At the r2SCAN+rVV10 level, wurtzite AlN with 16.7% La on the cation sublattice ((0001) film, -2% biaxial strain, Al40La8N48 SQS cell, homogeneous polarization switching via the h-BN-like structure) (remark: not checked against measurements) shows a polarisation switching barrier of 481.3 meV per formula unit, an end-point energy difference of the switching path (final minus initial) at fixed dopant arrangement of 10.9 meV per formula unit and a ½ΔP on switching, c-axis component of 131.3 μC cm⁻².
At the r2SCAN meta-GGA level, Mg,O-codoped wurtzite GaN with 4.17% of the cation sites occupied by Mg and 4.17% of the anion sites by O (fully relaxed, one Ga46Mg2N46O2 SQS, uniform switching through the layered hexagonal (P6_3/mmc) structure) (remark: not checked against measurements) shows a polarisation switching barrier of 451.5 meV per formula unit and an end-point energy difference of the switching path (final minus initial) at fixed dopant arrangement of 0.4 meV per formula unit.
At the r2SCAN meta-GGA level, ZrO2 (polar orthorhombic Pca2₁) doped with Ba on 3.12% of the cation sublattice and charge-balanced by vacancies on 1.56% of O sites ((111) film, -2% biaxial strain, one Zr31BaO63 SQS, lowest-barrier unconstrained switching path found, 32 f.u.) (remark: not checked against measurements) shows a polarisation switching barrier of 26.2 meV per formula unit.
At the r2SCAN meta-GGA level, vacancy-compensated Mg-doped wurtzite Al0.67Sc0.33N (Mg on 12.5% of cation sites, vacancies on 4.17% of N sites) (fully relaxed, one Al26Sc16Mg6N46 SQS, uniform switching through the layered hexagonal (P6_3/mmc) structure) (remark: not checked against measurements; probably an upper bound) shows a polarisation switching barrier of 29.2 meV per formula unit.